First-principles data

lead tin tetrafluoride [C222_1], starting from the C2221 structure, form 1 by rev-vdW-DF2 -> theoretical smallest direct gap 3.281 eV [expt.: PbSnF4 (fluorite, Fm-3m): band gap 3.5 eV (quenched to room temperature)]
Lu4ScGaAl2O12 [R3], +2.4% uniaxial strain along [1-100], other dimensions held by GGA-PBEsol (remark: doubtful) -> energy relative to the unstrained cell 6.364 meV/atom